Calculated properties

| Crystal | Symmetry | Case | Theory | Remark | Result |
|---|---|---|---|---|---|
| Al₄CuNi₂Pt | P4mm, No. 99 | Cd at the Al position (next to 6 Al and 8 Ni), 1 of 16 replaced | mBEEF | doubtful: it includes the strain energy of another functional's geometry | energy of substitution 1.79 eV |
| HfZrTi6Pd8In4Sb4 | C2 | - | MACE-MPA-0+D3(BJ) (machine-learned potential) | - | bulk modulus B0 119 GPa |
| Hf3ZrFe4 | P4/mmm | (110) surface, 8.8 Å film | DFT (PBEsol) | - | surface formation energy 2.42 J m⁻² |
| Cl₆K₃Sc | R-3, No. 148 | - | GW (G0W0@r²SCAN) | - | calculated largest Eg near the Fermi energy 8.019 eV; calculated energy gap between occupied and unoccupied states 8.019 eV |